## RbBa2Nb3O10 [P1]
DFT-r2SCAN results
heat of formation: -3.0 eV atom⁻¹

## Rb4SnO3 [P-1]
DFT-PBE results
heat of formation: -1.3 eV atom⁻¹

## trigonal cesium antimony bromide [P-3m1]
DFT-PBE results
heat of formation: -1.2 eV atom⁻¹

## ClFe2K3O4 [C222]
DFT-PBE results
heat of formation: -1.4 eV atom⁻¹

## ScTi2CuB5 [P-3m1]
DFT-r2SCAN results
heat of formation: -0.9 eV atom⁻¹

## BiF6NaTl2 [R-3]
r2SCAN+rVV10 results
heat of formation: -2.4 eV atom⁻¹

## Ca2S4SnSr [P4/mmm]
DFT-r2SCAN results
heat of formation: -1.9 eV atom⁻¹

## cesium tetrabromopalladate(II) [P42/mnm]
r2SCAN+rVV10 results
heat of formation: -1.4 eV atom⁻¹